| Crystal | Functional | Transition-state energy relative to the adsorbed reactant [eV] | TS energy vs. gas-phase reactant [eV] |
|---|---|---|---|
| Al(CH3)F2* → Al(CH3)F* + F* on Al/Ni-terminated NiAl(110) | RPBE//rev-vdW-DF2 | 0.66 | -0.33 |